Simulation summary

## GaAl₃N₄ [#8], (010) surface plane, film thickness 7.8 Å
DFT-PBE results
remark: doubtful: it includes the strain energy of another functional's geometry
surface formation energy: 2.11 J/m^2